DFT (r2SCAN) run on amorphous phase of In-Ga-Zn-O with 2:1:1 cation stoichiometry, O atom (bonded to 1 In and 2 Ga; 2.72 Å from the defect) at interstitial H (charge -1; as H on metal; nearest metals Ga at 1.6 Å, In at 2.6 Å, Ga at 2.7 Å, Zn at 2.7 Å and Ga at 2.8 Å) (remark: such values missed their lab check; a learned potential made the glass; usually not the lowest form at this charge) finished: C_Q (e²qQ/h) of ¹⁷O = -4.86 MHz, quadrupole asymmetry parameter η = 0.42
rev-vdW-DF2//r²SCAN+rVV10 run on hydroxylated α-cristobalite SiO2(101) with 4.9 single silanols per nm², reaction O-SiH2Me* + O3 → O-SiH2(OOOMe)* (oxidant's insertion; following O-H* + SiH3Me → O-SiH2Me* + H2; the grafted Si is bonded to one O of the surface), surface cell area 1.63 nm² (remark: not checked against measurements; a lower path may exist; one determinant describes ozone poorly) finished: surface reaction barrier from the adsorbed reactant, E_act = 0.74 eV, transition state energy with respect to the isolated reactants = 0.49 eV, energy barrier of the reverse step = 3.24 eV, E_a,overall (largest energy increase from any state to a later one) = 0.74 eV
TASK on r²SCAN+rVV10 geometries run on ferroelectric orthorhombic (Pca2_1) Hf0.5Zr0.5O2(111) sandwiched between short-circuited Pt(111) electrodes, 6 cation planes thick, ordered alloy, fcc Pt strained to fit the film, abrupt single-domain model, polarization counted from cubic fluorite, with 1 O removed for each outermost cation at its top interface, polarized away from the top interface (remark: not checked against measurements; an electrode reconstructed in the reference capacitor) finished: change in conduction band offset at the top electrode relative to the stoichiometric interface = -0.96 eV
RPBE//r²SCAN+rVV10 run on amorphous Si3N4 with 4.3 NH2 and 4.3 NH per nm², reaction N-H* + InMe3 → N-InMe2* + CH4 (first ligand exchange), 1.16 nm² cell (remark: not checked against measurements; its edge-sharing tetrahedra may be unusually reactive; one patch of a glass that a learned potential made) finished: net energy change from isolated reactants to isolated products = -0.77 eV, E(adsorbed products before desorption) − E(separated reactants) = -0.65 eV, ΔE_des (gaseous product) = -0.12 eV
r²SCAN+rVV10 run on alpha-AlF3(11-20), top Al atom (originally bonded to 5 F) carrying 3 Me2amd (the surface has 3 F fewer; Me2amd = N,N'-dimethylacetamidinate), surface unit cell of 1.39 nm² (remark: a state may be metastable) finished: net Bader charge on the Al atom = 2.59 e, summed ligand Bader charge = -2.35 e, Δz(Al), outward positive = 0.44 Å, shortest bond distance from the Al atom to the surface = 1.81 Å, remaining back-bond count of the Al atom to the surface = 3
ωB97M-V/SMD//B3LYP-D4 run on first transition state for Si-O bond cleavage by F⁻ in the SiGe cluster model SiH(GeH3)2-OH in water, 3 further explicit waters, etchant at 1 mol/L, associative path; at this point: Si-F forms finished: Wiberg bond index (WBI) for the Si-O bond to the departing group = 0.73, net atomic charge of the silicon centre from intrinsic atomic orbitals = 0.89 e, IAO charge q(O) of the leaving atom = -0.91 e, WBI(Si–F, forming) = 0.20
DFT (r2SCAN) run on 4H-SiC (No. 186), pair made of fluorine in an interstitial position and substitutional fluorine on the carbon site, C_k site, net magnetic moment 1 μB when the charge is +1 and 0 μB when it is 0 (remark: this method missed its lab check) finished: (+/0) defect level above the top of the valence band = 2.26 eV, (+/0) defect level below the bottom of the conduction band = 0.35 eV
hybrid DFT (HSE06) run on zircon-type HfSiO4, pair made of substitutional titanium on the hafnium site and substitutional lanthanum on the hafnium site, charge +1, spin 1, about C1 symmetry, nucleus: O with 1 Si at 1.65 Å and 2 Hf at 2.15 to 2.30 Å, 2.23 Å from the atom with the most spin finished: p-projected spin magnetization within the atom's PAW sphere = 0.260 electrons
rev-vdW-DF2 run on Al(CH3)3 adsorption on NiAl(110) terminated by both Al and Ni, bearing 3.0 preadsorbed ethylcyclopentadienyl ligands per nm², 1.64 nm² surface supercell (remark: it may split as it lands) finished: net Bader charge of the adsorbate = -0.02 e, adsorption-induced work function shift Δφ = 0.46 eV, upper end of the adsorbate's harmonic vibrational spectrum = 3001 1/cm
HSE06 ΔSCF on r²SCAN+rVV10 geometries run on clean Ge(100)-p(2×2) with buckled dimers, surface Ge atom (bonded to 3 Ge, and to Zr of the adsorbate; 0.4 Å below the adsorbate-free surface's top heavy atom) beside the adsorbed product of the step ZrCp(NMe2)3 → Zr(C5H5)(NMe2)2* + NMe2*, at a coverage of 0.78/nm² (remark: its lab check passed, but had no case like this; a 3p hole stands in for the 3d one; the product may have lower forms) finished: BE(Ge 3d5/2) relative to E_vac of the surface prior to adsorption (single-line experimental calibration) = 33.58 eV, Ge 3d5/2 relative binding energy (substrate line set to zero) = -0.24 eV
DFT (PBEsol) run on uncovered (111) face of iridium, band of the rock of CH3 bonded to N (the highest in wavenumber of 3 such; one mode per cell) at the reacting site after the step SiMe3* → SiMe2* + Me* (earlier: SiMe3(NMe2) dissociates at its bond to NMe2), 1.0 nm² supercell (remark: not checked against measurements; the product may have lower forms) finished: IR band intensity per simulation cell (electric field along the surface normal) = 0.7 km/mol
RPBE//rev-vdW-DF2 run on F transfer to the surface (TaF5* → TaF4* + F*) on the Al-terminated Al3Ta(110) slab with a preadsorbed H layer of 17.2 atoms nm⁻², 1.4 nm² surface supercell (remark: the surface itself rearranges; the search may have missed a lower arrangement of the layer; may include a further rebuilding of the surface; it binds differently on the clean surface) finished: ΔE_TS relative to the clean surface (gas-phase reference for both) = 0.85 eV
r²SCAN with semicore states run on amorphous Ga-Zn-O with Ga:Zn = 1:5, O atom (bonded to 4 Zn at 1.90 to 2.06 Å), pristine, quenched model 3 (remark: such values missed their lab check; a learned potential made the glass) finished: C_Q (e²qQ/h) of ¹⁷O = 2.22 MHz
DFT (r2SCAN) run on GaAs (F-43m) with Sc on 6.25% of the Ga sites (1.4×10²¹ cm⁻³), periodic array of neutral dopants, at the undoped r2SCAN lattice (remark: not checked against measurements) finished: calculated bandgap variation arising from impurity-induced lattice strain alone = -0.136 eV
r²SCAN on r²SCAN+rVV10 geometries run on amorphous Y2O3, one triplet O2 molecule (remark: not checked against measurements; a learned potential made the glass; the search can miss sites where the gas takes an electron or reacts; in some cells counted from a lower form of the glass, or the gas is partly an ion, which semilocal DFT favours, or some of the gas's spin passes to the glass, or another electronic state may be lower) finished: solution energy at the most stable site (relative to the free gas, negative if bound, median of 5 cells) = 0.42 eV
rev-vdW-DF2 run on reaction CHCHCCHCH2CHC* + O* → CCHCH2CHCCHC* + OH* on the Pt(111) surface finished: r(C···H) of the scissile bond in the transition structure = 1.42 Å, transition-state H–O distance for the bond being formed = 1.29 Å, imaginary frequency of the transition state (magnitude, rigid slab) = 1693 1/cm, net Bader charge of the adsorbate at the transition state = -0.87 e, E_ZPE(TS) − E_ZPE(IS) = -0.16 eV
HSE06 ΔSCF on r²SCAN geometries run on HfZrO4 (No. 7), pair made of substitutional yttrium on the zirconium site and substitutional lanthanum on the hafnium site, polar orthorhombic phase, Hf and Zr in alternate (001) planes, charge 0, atom: Hf with 8 O at 1.99 to 2.64 Å, 3.4 Å from the defect (remark: such values missed their lab check, which had only other elements; the frozen core may make Hf's shifts 10 to 20% too large) finished: ΔE_B(Hf 4f) relative to the perfect crystal = 0.02 eV
DFT (r2SCAN) run on OsAl (No. 221), titanium diffusion via vacancies, starting from an Ti_Os–V_Os pair, whose minimum-energy arrangement puts Ti on the Al sublattice (remark: not checked against measurements; an upper bound; activation energies built on it missed their lab check) finished: barrier to long-range 3D migration = 3.28 eV, highest transition-state energy among the impurity hops, referenced to the ground-state impurity–vacancy complex = 1.99 eV
RPBE//r²SCAN+rVV10 run on bare α-Al2O3(0001), reaction SiH2(NEt2)2 → SiH2(NEt2)* + NEt2* (dissociative adsorption), 1.37 nm² surface cell (remark: not checked against measurements) finished: reactant adsorption energy (negative if bound) = -1.11 eV, ΔE from reactants at infinite separation to product = 0.11 eV, reaction energy from the separated reactants to the product, at the best site found = 0.17 eV
hybrid DFT (HSE06) run on rutile SnO2 (No. 136), pair made of substitutional zinc on the tin site and substitutional nitrogen on the oxygen site, charge +2, spin 1/2, about C1 symmetry, nucleus: O with 1 N at 1.36 Å and 2 Sn at 2.21 to 2.26 Å, 1.36 Å from the atom with the most spin finished: ¹⁷O Fermi contact term = -7.63 MHz, anisotropic ¹⁷O hyperfine coupling constant b (A∥ = a + 2b) = -15.4 MHz, ¹⁷O quadrupole coupling constant = -12.3 MHz, η = 0.79, net unpaired spin inside the atomic Voronoi polyhedron = 0.083 electrons, integrated s spin density inside the atomic PAW sphere = 0.001 electrons
TASK run on W_Si in the vicinity of the SiO2/Si3N4 heterointerface, z = 1.2 Å into a-SiO2 (z = 0 at interface 2), bonding neighbors: 1 N, 3 O (remark: one site in one model; the same calculation in HSE06 missed its lab check) finished: U_eff = E(q+1) + E(q−1) − 2E(q) at q = +1 = 2.08 eV
DFT (r2SCAN) run on polar orthorhombic HfO2 (No. 29), pair made of substitutional strontium on the hafnium site and substitutional silicon on the hafnium site, charge -2, C1 symmetry, local vibrational mode: the 3rd highest of 3, mainly a stretch of O-Si (remark: its lab check passed, but had no case like this; may lie within the host's longitudinal optical band) finished: harmonic vibrational frequency = 818 1/cm, harmonic frequency with the defect's ²⁸Si replaced by ³⁰Si = 812 1/cm
RPBE on r²SCAN geometries run on Ru2Al3 (No. 139), silver diffusion via vacancies, substituting for Al, as a complex with a vacant Al site (remark: not checked against measurements; an upper bound; activation energies built on it missed their lab check) finished: migration barrier within the (001) plane = 1.00 eV, upper bound on the barrier to 3D long-range migration, E_m = 2.42 eV, highest transition-state energy among the impurity hops, referenced to the ground-state impurity–vacancy complex = 0.11 eV
DFT (r2SCAN) run on fluorinated anatase TiO2(101), with 5.2 terminal F and 5.2 bridging F per nm², recoil ejection of O from the surface, primary knock-on atom O, 1.99 Å deeper than the outermost atom, 3 O–Ti bonds to the slab, directed along the normal toward vacuum, 1.16 nm² cell, 0 K (remark: on a coarse k-mesh that may miss the band edges) finished: calculated bandgap (E_g) of the slab model before recoil momentum is imparted = 2.89 eV